Compound  Space group  Method  Result
CsMnTiBr6  C2  HSE06  calculated smallest valence-to-conduction band separation at the same k-point 2.61 eV
TlMnBr3  Pnma  r²SCAN+U+rVV10  modulus of the Mn atomic spin moment with SO coupling 4.52 Bohr magnetons
Ni7Pt2Cu  P-1  r2SCAN  average Bader volume of Ni 10.6 Å^3; average Bader volume of Pt 16.5 Å^3; average Bader volume of Cu 10.3 Å^3
CeCr2Al20  Fd-3m  r2SCAN  saturation magnetization 0.095 T; spin polarization at EF 10 %